Formula	Space group	System	Method	Remark	Result
hydroxylated α-Al₂O₃(0001) (15.3 bridging OH/nm²)	-	band of the C-C stretch of CH2 bonded to C and Ru (mixed with the C-C stretch of CH3 bonded to C; the lower in wavenumber of 2 such; one mode per cell) at the reacting site after the step Ru(dmbd)(CO)3 → Ru(dmbd)(CO)2* + CO (dmbd = 2,3-dimethylbutadiene), lateral cell size 1.4 nm²	r2SCAN+rVV10	not checked against measurements; the product may have lower forms	infrared band strength per cell for out-of-plane polarisation 4.3 km/mol
adsorbate-free Cu(111)	-	surface Cu atom (bonded to 9 Cu, and to N of the adsorbate; 0.1 Å above the adsorbate-free surface's top heavy atom) beside intact adsorbed SiH3(NMe2), 1.14 nm⁻² coverage	r2SCAN ΔSCF on r2SCAN+rVV10 geometries	its lab check passed, but had no case like this	Cu 2p3/2 BE (vs. EF, one-point calibration to experiment) 932.61 eV; EB(Cu 2p3/2) − EB(substrate Cu 2p3/2) -0.19 eV; ΔBE_initial(Cu 2p3/2) vs. substrate peak -0.20 eV; screening component of the substrate-referenced copper 2p3/2 binding-energy shift 0.01 eV
HfZrO₄	Pc, monoclinic	Sc_Hf-Ta_Hf associate, polar orthorhombic phase, Hf and Zr in alternate (001) planes, charge +1, spin 1/2, about C1 symmetry, nucleus: O with 2 Zr at 2.04 to 2.15 Å and 1 Hf at 2.15 Å, 2.76 Å from the atom with the most spin	HSE06	-	isotropic hyperfine parameter a for ¹⁷O -5.16 MHz; anisotropic part b of the ¹⁷O hyperfine interaction (A∥ = a_iso + 2b) -4.48 MHz; ¹⁷O nuclear quadrupole coupling e²Qq/h 2.18 MHz; asymmetry parameter η 0.72; net spin within the atom's Voronoi cell 0.023 electrons; PAW-sphere s spin population of the atom 0.001 electrons
the reaction Mo(PF3)6* → Mo(PF3)5* + PF3* on Si-terminated Mo5Si3(110)	-	-	rev-vdW-DF2	-	breaking Mo-P bond distance at the TS 3.77 Å; transition-state imaginary-mode wavenumber with immobile slab atoms, sign dropped 37 cm-1; transition-state net Bader charge of the adsorbate -0.21 e; zero-point energy correction to the forward activation energy -0.05 eV
the reactant complex of the gas-phase ligand exchange Al(CH3)2Cl + SiH2I2 → Al(CH3)ClI + SiH2ICH3	-	singlet	PW6B95-D3(BJ)//ωB97X-D3(BJ)	not checked against measurements	enthalpy relative to the separated reactants at 298 K -35.7 kJ/mol
amorphous In-Ga-Zn oxide (In:Ga:Zn = 2:3:1)	-	O atom (neighbours Ga at 1.85 Å (which has 4 O), Zn at 2.11 Å (5 O), In at 2.13 Å (6 O), In at 2.24 Å (6 O)), defect-free, quenched sample 3	r2SCAN ΔSCF	not checked against measurements; a learned potential made the glass	O 1s core-level binding energy shift relative to the O average in the defect-free film -0.19 eV
anatase (TiO₂)	-	Co_Ti, spin magnetic moments of 3 and 4 μB in charge states 0 and -1, respectively, metastable in charge state 0	HISS	the same atoms are lower as another defect; such values missed their lab check	vertical PL energy, conduction band electron captured by the defect at q = 0 2.25 eV; vertical photoionization energy for electron emission from charge state -1 4.43 eV
glassy InGaZnO₄	-	Zn atom (with a share of the trapped electrons; neighbours O at 2.03, 2.04 and 2.07 Å; nearest metal In at 2.64 Å; 5.49 Å from the defect) at interstitial H (charge -1; as a hydroxyl; nearest metals Ga at 2.6 Å, Ga at 2.7 Å, In at 2.9 Å, Ga at 3.0 Å and Ga at 3.4 Å)	r²SCAN	a learned potential made the glass; metals trap two of the electrons, and in HSE06 such forms are almost never as stable as charge +1; includes a lasting rearrangement of the glass	additional s electron count in the atom's sphere compared with its defect-free value 0.05
amorphous In-Zn oxide (In:Zn = 1:3)	-	Zn atom (bonded to 4 O; 2.13 Å from the defect) at an O vacancy (charge +2; the missing O was bonded to 1 In and 3 Zn; nearest metals Zn at 2.1 Å, Zn at 2.1 Å, In at 2.5 Å, Zn at 2.8 Å and In at 3.3 Å)	LAK on r2SCAN geometries	such values missed their lab check; a learned potential made the glass	⁶⁷Zn NQCC (C_Q) -20.0 MHz
In-Ga-Zn oxide (amorphous, 1:3:6 metal atomic ratio)	-	Zn atom (bonded to 4 O at 1.92 to 2.00 Å) (the lower in coupling of 2 such), pristine, quenched model 6	HSE06 on r2SCAN geometries	such values missed their lab check; a learned potential made the glass	⁶⁷Zn NQCC (C_Q) -16.6 MHz
GaSe/Al₂Se₃ heterobilayer with polar α-In₂Se₃-type Al₂Se₃	-	1×1 on 1×1, polar layer lattice-matched by strain and polarized toward GaSe, contact on its tetrahedral side	HSE06 on r2SCAN+rVV10 geometries	not checked against measurements	calculated VBM–CBM gap 1.85 eV
amorphous In-Ga oxide (In:Ga = 2:1)	-	O atom (bonded to 2 In and 1 Ga; 1.77 Å from the defect) at interstitial H (charge -1; as a hydroxyl; nearest metals Ga at 2.3 Å, Ga at 2.4 Å, In at 2.6 Å, In at 2.8 Å and Ga at 3.0 Å)	r²SCAN	such values missed their lab check; a learned potential made the glass; it may ionize in a larger cell; metals trap two of the electrons, and in HSE06 such forms are almost never as stable as charge +1; includes a lasting rearrangement of the glass; the sign means little, as η is near 1	C_Q(¹⁷O) 4.92 MHz; electric field gradient asymmetry parameter 0.99
a shorted capacitor of polar (Pca21) ZrO2 (111) between Ru(0001) electrodes	-	6 cation planes thick, hcp Ru strained to fit the film, abrupt single-domain model, polarization counted from cubic fluorite, polarized from bottom to top, with one O vacancy just above cation plane 1 from the bottom (by its place in the cubic fluorite), on a site that is threefold in the bulk, one per 46 Å², neutral cell, planes counted from the interface that the polarization points away from	r2SCAN+rVV10	not checked against measurements; the vacancy moved to another sort of site, and these values are for that one	band shift ΔE in cation layer 1 (defective minus pristine, Fermi levels aligned) -0.03 eV; band shift ΔE in cation layer 2 (defective minus pristine, Fermi levels aligned) -0.12 eV; band shift ΔE in cation layer 3 (defective minus pristine, Fermi levels aligned) -0.08 eV; band shift ΔE in cation layer 4 (defective minus pristine, Fermi levels aligned) -0.04 eV; band shift ΔE in cation layer 5 (defective minus pristine, Fermi levels aligned) -0.02 eV; band shift ΔE in cation layer 6 (defective minus pristine, Fermi levels aligned) 0.01 eV
heavily phosphorus-doped GaN (P63mc, 2.78% of the nitrogen replaced, 1.2×10²¹ dopant atoms/cm³)	-	periodic dopants in charge state q = 0, undoped lattice parameters from r2SCAN	r²SCAN	not checked against measurements	mean Δa/a0 (free cell) 0.581 %; lattice strain Δc/c₀ at zero stress 0.611 %; relative linear expansion perpendicular to c expected on cell optimization 0.566 %; fractional lattice constant change divided by dopant number density 4.76 Å^3; calculated lattice-strain contribution to the doping-induced band gap change -0.118 eV
In-Ga-Zn oxide (amorphous, 4:1:1 metal atomic ratio)	-	Zn atom (bonded to 4 O; 3.85 Å from the defect) at an O vacancy (charge 0; the missing O was bonded to 3 In and 1 Zn; nearest metals In at 1.9 Å, In at 2.2 Å, Zn at 2.5 Å, In at 2.6 Å and Ga at 3.2 Å)	r²SCAN	such values missed their lab check; a learned potential made the glass	⁶⁷Zn NQCC (C_Q) -30.7 MHz; electric field gradient asymmetry parameter 0.66
amorphous In-Zn oxide (In:Zn = 2:1)	-	O atom (neighbours Zn at 2.12 Å (which has 4 O), In at 2.12 Å (6 O), In at 2.19 Å (6 O), In at 2.30 Å (6 O)), defect-free, quenched sample 6	HSE06 ΔSCF on r2SCAN geometries	not checked against measurements; a learned potential made the glass	O 1s core-level binding energy shift relative to the O average in the defect-free film -0.26 eV